Computed values

At the r²SCAN+SOC + Boltzmann transport with a constant mean free path level, hexagonal ScAuGe (P6_3mc) (r2SCAN structure) (remark: not checked against measurements; its Fermi surface is small, so slight doping could change this greatly) shows a transverse orbital magnetoresistance Δρ/ρ (averaged over three axes, with field times mean free path at 100 T nm) of 1.3 %, a transverse orbital magnetoresistance Δρ/ρ (averaged over three axes, with field times mean free path at 1000 T nm) of 65 %, a longitudinal orbital magnetoresistance Δρ/ρ (averaged over three axes, with field times mean free path at 100 T nm) of 0.21 % and a longitudinal orbital magnetoresistance Δρ/ρ (averaged over three axes, with field times mean free path at 1000 T nm) of 6.4 %.
According to DFT-r2SCAN, Li in solid solution in hexagonal WC (P-6m2) (rich limits set by the pure elements or spontaneous vacancies, ignoring other compounds) (remark: not checked against measurements) has an equilibrium activation energy of diffusion as an interstitial, from its most stable site (W-rich) of 5.45 eV and an equilibrium activation energy of diffusion as an interstitial, from its most stable site (C-rich) of 5.45 eV.
According to r²SCAN on r²SCAN+rVV10 geometries, a C atom (in C12H33HfN4; bonded to 3 H and N; C-N 1.48 Å) of reacted Hf(NEtMe)4 (turned into C12H33HfN4 (with H from the slab, on O)) on non-crystalline SiO2 carrying 4.1 OH per nm² of surface (coverage 0.69 per nm²) (remark: one small patch, and a learned potential made the glass; the surface is metastable, as it has a lower form; other products may be lower) has a Bader charge of C (ground state) of 0.32 e, a Bader charge of C (with the core hole, counting its charge) of -0.79 e and an adsorbate's gain of Bader electrons with the core hole (which overstates the charge transfer) of 0.04.
At the transition-state theory on r²SCAN+rVV10 (no better than guessing on published processes) level, the initial uptake of tricarbonyl(trimethylenemethane)ruthenium after the inhibitor butanethiol (100 Pa; a full layer wherever it stays) on clean C54 TiSi2(001) versus amorphous SiO2 with 4.1 OH groups per nm² (precursor at 10 Pa) (remark: this method missed its lab check on sticking probabilities; first steps on ideal surfaces, not a film's selectivity; one patch of a glass that a learned potential made; the reference surface relaxed to a lower form; the slab has a lower form; this approach missed its lab check on selectivity; uptake on TiSi2(001) is rough) shows a log10 of the uptake rate on TiSi2(001) over that on SiO2 (150 °C) of -38.9.